First-principles data

Calculations on ordered GaSb0.25As0.75 [P6_3mc, hexagonal] with PET-OMat-S (machine-learned potential) yield a Hill-averaged shear modulus GH of 33.83 GPa, a Young's modulus E in the Hill approximation of 83.20 GPa, an elastic constant C11 of 100.4 GPa, an elastic constant C12 of 33.81 GPa, an elastic constant C13 of 18.92 GPa and an elastic constant C33 of 117.7 GPa. With SCAN+rVV10, we obtain for BiGaSeO6 [P312] a me* of 0.75 m_e. Calculations on Dy2CuGa intermetallic [P4/mmm, tetragonal] (-2.25% [001] uniaxial strain, lateral dimensions fixed) with DFT-PBEsol (remark: not the ground state) yield an average nearest-neighbour interatomic distance of 2.971 Å, a shortest Cu–X distance (X in the first shell) of 2.953 Å and a longest Cu bond length in the first coordination shell of 2.953 Å. Calculations on the manganese iron hafnium silicide MnFeHfSi2 [I-4m2, tetragonal] with PET-OMat-S (machine-learned potential) yield an atomic volume of 14.0 Å3/atom.